First-principles data

| Compound | Symmetry | Case | Functional | Remark | Result |
|---|---|---|---|---|---|
| zinc blende gallium phosphide | F-43m | nearest-neighbor S_P–H_i pair, charge 0, atom: P with 4 Ga at 2.33 to 2.37 Å, 2.8 Å from the defect | HSE06 ΔSCF on r2SCAN geometries | such values missed their lab check, which had only other elements; one k-point can split like atoms by about 0.3 eV | P 2p core-level shift relative to the perfect crystal -0.15 eV |
| zinc-blende InP | F-43m | Mg on In's site next to interstitial H, charge 0, atom: P with 1 H at 1.41 Å and 3 In at 2.58 Å, 1.4 Å from the defect | HSE06 ΔSCF on r2SCAN geometries | such values missed their lab check, which had only other elements; one k-point can split like atoms by about 0.3 eV | P 2p core-level shift relative to the perfect crystal 0.81 eV |
| 4H-silicon carbide | - | nearest-neighbor Al_Si–P_Si pair, 4H polytype, charge 0, on the Si site with 4 C at 1.88 to 1.89 Å, atom: P with 4 C at 1.77 to 1.83 Å, part of the defect | r2SCAN ΔSCF | such values missed their lab check, which had only other elements | ΔEB(P 2p) relative to P_Si (q = +1) -0.48 eV; initial-state term of ΔEB(P 2p) (reference: P on the Si site, defect charge +1) -0.50 eV; P 2p XPS shift due to final-state effects (referenced to phosphorus substituting for silicon in the +1 charge state) 0.02 eV |
| diamond-cubic germanium | Fd-3m | nearest-neighbor In_Ge–P_Ge pair, at the measured lattice, charge 0, atom: P with 3 Ge at 2.39 Å and 1 In at 2.56 Å, part of the defect | r2SCAN ΔSCF | such values missed their lab check, which had only other elements; one k-point can split like atoms by about 0.3 eV | ΔEB(P 2p) relative to P_Ge (q = +1) -0.62 eV; initial-state term of ΔEB(P 2p) (reference: P on the Ge site, defect charge +1) -0.68 eV; P 2p XPS shift due to final-state effects (referenced to phosphorus substituting for germanium in the +1 charge state) 0.06 eV |
| β-silicon nitride | - | nearest-neighbor P_Si–Ti_Si pair, charge +1, atom: P with 4 N at 1.62 to 1.67 Å, part of the defect | HSE06 ΔSCF on r2SCAN geometries | such values missed their lab check, which had only other elements | ΔEB(P 2p) relative to P_Si (q = +1) -0.21 eV |
| Si2N2O | Cmc21 | P on Si's site next to P on Si's site, charge 0, atom: P with 1 O at 1.61 Å and 2 N at 1.76 to 1.78 Å, part of the defect | r2SCAN ΔSCF | such values missed their lab check, which had only other elements | ΔEB(P 2p) relative to P_Si (q = +1) -3.31 eV; initial-state term of ΔEB(P 2p) (reference: P on the Si site, defect charge +1) -3.25 eV; P 2p XPS shift due to final-state effects (referenced to phosphorus substituting for silicon in the +1 charge state) -0.06 eV |